Simulation summary

1. (112̄0) trigonal Bi₂UO₆ surface in P3̄m1, 3.9 Å film: HSE conduction band minimum below the vacuum level 3.09 eV
2. (101) tetragonal Pd₂La₂O₅ surface in P4₂/m, 8.5 Å film: HSE conduction band minimum below the vacuum level 3.27 eV
3. (001) tetragonal MoAl₂O₆ surface in P4₂/mnm, 4.3 Å film: r²SCAN conduction band minimum below the vacuum level 4.08 eV
4. Y4Zr3O12 in R-3, (0001) surface, 8.8 Å film: r²SCAN conduction band minimum below the vacuum level 1.98 eV
5. (010) orthorhombic InCaBr₃ surface in Cmcm, 13.8 Å film: optB86b-vdW conduction band minimum below the vacuum level 3.00 eV
6. Sb₂STe₂, atomically thin sheet: PBEsol+D3(BJ) (remark: doubtful) conduction band minimum below the vacuum level 4.53 eV
7. (010) monoclinic Hg₃Se₂Te surface in Cc, 20.0 Å film: HSE conduction band minimum below the vacuum level 4.95 eV
8. (001) rutile hafnia surface in P4₂/mnm, 4.8 Å film: HSE06@PBE conduction band minimum below the vacuum level 1.86 eV [experiment: HfO2 (phase not stated): electron affinity = 2.5 eV]
9. (112̄0) corundum-type vanadium(III) oxide surface, 7.2 Å film: HSE (remark: doubtful: the result may owe much to the strain of another method's geometry) conduction band minimum below the vacuum level 4.13 eV
10. (001) orthorhombic InCa₃N₃ surface in Cmcm, 7.5 Å film: r2SCAN+rVV10 conduction band minimum below the vacuum level 3.09 eV
11. rhombohedral calcium hafnate (CaHfO₃) in R3̄, (112̄0)-oriented surface, 5.5 Å film: LDA conduction band minimum below the vacuum level 2.62 eV
12. K2CdCl4 in C2/m, (100) surface, 11.5 Å film: r²SCAN conduction band minimum below the vacuum level 2.06 eV
13. Cs2Pb2STe2 in C2/m, (010) surface, 13.1 Å film: GGA-PBEsol conduction band minimum below the vacuum level 2.34 eV
14. CdHgTe2 in I-42d, (110) surface, 11.5 Å film: HSE conduction band minimum below the vacuum level 4.02 eV
15. Pt4S3Se5 in Pm, sheet, 2 layers: vdW-DF-cx (remark: doubtful) conduction band minimum below the vacuum level 4.64 eV
16. monoclinic ordered TaWS₃.₅Se₀.₅ in Cm, atomically thin sheet, 1 layer: HISS (remark: doubtful) conduction band minimum below the vacuum level 5.74 eV
17. (112̄0) trigonal ordered In₀.₅Ga₁.₅NAs surface in P3m1, 3.6 Å film: HSE conduction band minimum below the vacuum level 3.25 eV
18. monoclinic thallium(I) carbonate (Tl₂CO₃) in C2/m, (001)-oriented surface, 6.4 Å film: GGA-PBEsol conduction band minimum below the vacuum level 2.41 eV
19. CuC₄N₂H₄Cl₂, neutral missing chlorine atom (VCl) in a sheet, 26-atom cell: GGA-PBEsol (remark: doubtful) conduction band minimum below the vacuum level 3.96 eV
20. Rb2NaP in P63/mmc, (10-10) surface, 13.7 Å film: HSE conduction band minimum below the vacuum level 2.19 eV
21. (100) monoclinic SrGeV₂O₈ surface in C2/m, 12.6 Å film: MGGAC conduction band minimum below the vacuum level 5.33 eV
22. monoclinic Sn₃Nb₂S₇Se₃ in Cm, atomically thin sheet, 2 layers: r2SCAN+D3(BJ) conduction band minimum below the vacuum level 5.58 eV
23. TiMo2S6 in Cm, sheet, 2 layers: HISS (remark: doubtful) conduction band minimum below the vacuum level 6.08 eV
24. (010) monoclinic HgCu₂GeSTe₃ surface in Cm, 12.7 Å film: r²SCAN conduction band minimum below the vacuum level 4.84 eV